First-principles data

TASK gives a Ge dangling bond (backed by two Si and one Ge) with B in place of the Ge near the interface of SiO2 on relaxed Si0.5Ge0.5(001) (0.9 Å into the Si0.5Ge0.5 from interface 1) (remark: one site in one model; the same calculation in HSE06 missed its lab check) a (0/-1) charge transition level above the VBM of Si₀.₅Ge₀.₅ of 0.37 eV.